Calculated properties

Pca2_1 HfO$_2$ (111) slab in vacuum (5 cation layers), ε$_{biaxial}$ = +3%, 1 OH⁻(ads) on P+ and 1 H⁺(ads) on P− per cell of area 48 Å², polar axis ∥ [001]; one-shot HSE06 on r²SCAN+rVV10 orbitals and geometries (remark: this method missed its lab check; sensitive to the arrangement of H; the k-mesh can miss a band edge); depth of the bulk valence band maximum below the vacuum level of the positive polar face 7.86 eV; bulk-referenced ionization potential of the negatively polarized surface 6.98 eV
Pca2_1 Hf$_{0.5}$Zr$_{0.5}$O$_2$ (001) slab in vacuum (3 cation layers), polar c axis, layer-by-layer Hf/Zr ordering, coverage of 2 H$_2$O on each face with 1 H⁺ relocated from the positive to the negative face, both per 26 Å²; r²SCAN+rVV10 (remark: the same calculation in HSE06 missed its lab check; sensitive to the arrangement of H; the k-mesh can miss a band edge); depth of the bulk valence band maximum below the vacuum level of the positive polar face 6.15 eV; bulk-referenced ionization potential of the negatively polarized surface 5.68 eV
freestanding (101)-oriented tetragonal ZrO$_2$ (P42/nmc) thin film with a thickness of 2 cation layers, Miller indices referred to a 3.6 × 3.6 × 5.2 Å cell, 4 H$_2$O adsorbed per 45 Å² surface cell on each side; HSE06 on r²SCAN+rVV10 geometries (remark: this method missed its lab check; sensitive to the arrangement of H; the k-mesh can miss a band edge); E$_{vac}$ − E$_{VBM}$(bulk) averaged over both surfaces 6.73 eV